Simulation summary

Formula & Symmetry & Theory & Remark & Formation enthalpy [eV per atom] & experiment \\
\hline
ferroelectric RbH2PO4 & - & r²SCAN & - & -2.0 & RbH2PO4 (I-42d): formation enthalpy = -1562.9 kJ/mol (298 K) \\
Sn2CGe & P-4m2 & optB88-vdW & - & 0.6 & - \\
NbInO4 & P21/c & PBE & - & -2.1 & - \\
NiZnSSe & Cm & MACE-MPA-0 (machine-learned potential) & - & -0.4 & - \\
GeTe & P-6m2 & SCAN & doubtful: it includes the strain energy of another functional's geometry & 0.1 & GeTe (R3m): formation enthalpy = -33.5 kJ/mol, or -0.174 eV/atom \\
Al5BN3P3 & Cm & MACE-MPA-0 (machine-learned potential) & - & -0.6 & - \\
NiAgCs2F6 & R-3m & PBE+U & - & -2.4 & - \\
In3Au2Cu & P3m1 & PET-OMat-S (machine-learned potential) & doubtful: it relaxed to a cell whose proportions differ from the given one's by over 8% & 0.0 & - \\
In2TeS & R-3m & PBEsol & - & -0.3 & - \\
Zr2Ru2AsP & P-6 & PBEsol & - & -1.0 & - \\
HfAl2BaO6 & R32 & PBE & doubtful: it includes the strain energy of another functional's geometry & -2.8 & - \\
Ti2CTe2 & I4/mmm & rev-vdW-DF2 & - & -0.5 & - \\